Formula & Symmetry & Case & Method & Remark & Result \\
\hline
Nb6Mo5Al intermetallic & Immm, no. 71 & - & HSE06 & - & density of states within about 0.4 eV of the Fermi level 0.511 states/eV per atom \\
CuPt7Au intermetallic & Imm2, no. 44 & - & EAM (force field) & - & transverse speed of sound in a polycrystal 1.746 km/s; elastic Debye temperature 239.4 K \\
PdAg8 intermetallic & I4/mmm, no. 139 & - & r2SCAN & - & lattice constant a 8.642 Å; lattice constant c 4.089 Å; density 10.54 g/cm³; mean distance to the nearest neighbour 2.859 Å; shortest distance between two atoms 2.853 Å \\
iron cobalt nitride (Fe6Co2N) & - & thin film exposing the (101) face, film thickness ~8 Å, plane indexed on the ordered lattice, Mn replacing the outermost Co atoms & HSE06 & - & magnetic moment 2.68 μB per atom \\
CaCr2B6 & Immm & neutral N interstitial, 27-atom cell, from the pure elements & LDA & doubtful: it includes the strain energy of another functional's geometry & formation energy 1.58 eV \\
tantalum tin oxide (Ta2SnO6) & C2/m, no. 12 & (010) surface, 5.8 Å thick film & HSE06 & - & mean distance to the nearest neighbour 1.903 Å; distance between the film's outermost nuclei 4.637 Å; shortest distance between two atoms 1.775 Å \\
NaBaAgSnSe4 & I-4, no. 82 & Pb-on-Na substitution (PbNa), 1 out of 4 & MACE-MPA-0 (machine-learned potential) & - & substitution energy 1.32 eV \\
BaPtZn intermetallic & P63/mmc, no. 194 & Rb-on-Ba substitution (RbBa), 1 out of 8 & vdW-DF3-opt1 & - & substitution energy 1.53 eV \\
MgNiSn2 & Cmmm & Co substituting for Ni, 1 in 9 & MACE-MPA-0 (machine-learned potential) & - & substitution energy 0.46 eV \\
V3Cu & Cmmm & - & PBEsol & - & density of states within about 0.2 eV of the Fermi level 0.910 states/eV per atom; mean Fermi velocity 3.272 10⁵ m/s \\
In2Ga3P4As & Cm & - & WC & - & calculated widest gap near the Fermi level 0.698 eV; calculated gap between filled and empty levels 0.698 eV \\
CaMgP2Se6 & - & neutral Se-site vacancy (VSe) in a sheet, supercell size: 30 atoms & r2SCAN & doubtful & ionization energy 6.51 eV \\
magnesium zinc oxide (MgZn5O6) & C2/m, no. 12 & (100) surface, 6.4 Å thick film & r2SCAN+D4 & - & calculated band gap 1.49 eV \\
PuOCl (plutonium oxychloride) & P4/nmm, no. 129 & - & r2SCAN & - & magnetic moment 1.67 μB per atom \\
Sr5Au2Ga intermetallic & Fmmm, no. 69 & Hg-on-Ga substitution (HgGa), 1 out of 4 & r2SCAN & - & density of states within about 0.4 eV of the Fermi level 0.723 states/eV per atom \\
Sr2AuAl7 & P4mm & neutral Au interstitial, 40-atom cell, from the pure elements & HSE06 & doubtful: it includes the strain energy of another functional's geometry & formation energy 1.22 eV \\
hafnium aluminum nitride (Hf3AlN) & Cmcm, no. 63 & Ca-on-Hf substitution (CaHf) (14-fold site), 16.7% Ca doping & LAK & - & density of states within about 0.4 eV of the Fermi level 0.471 states/eV per atom \\
Hf2N2O(010) slab & P21/m, no. 11 & 5.1 Å thick film & HISS & - & ionization energy 4.90 eV \\
TiPt4Ni3Si8 & Pm & neutral Ni-on-Pt antisite (site 2 of 4), 32-atom cell & HSE03 & - & density of states within about 0.4 eV of the Fermi level 0.319 states/eV per atom \\
ordered Hf0.25Zr0.25Ti0.5Se2 & C2/m, no. 12 & two-dimensional crystal, 1 monolayer & r2SCAN+D3(BJ) & - & formation energy -1.32 eV per atom \\
ScCoPdZn & F-43m & neutral Sc vacancy, 32-atom cell & PBEsol & - & density of states within about 0.4 eV of the Fermi level 0.589 states/eV per atom \\
ordered InP0.6Sb0.4(100) slab & C2, no. 5 & 14.5 Å thick film & HISS+SOC & doubtful: it includes the strain energy of another functional's geometry & surface energy 0.88 J/m² \\
Ga15SeN16 & R3m, no. 160 & - & HSE06 & - & lattice constant a 12.83 Å; lattice constant c 7.833 Å \\
platinum telluride (PtTe) & R-3m, no. 166 & Zr-on-Pt substitution (ZrPt), 1 out of 14 & r2SCAN+rVV10 & - & substitution energy -0.93 eV \\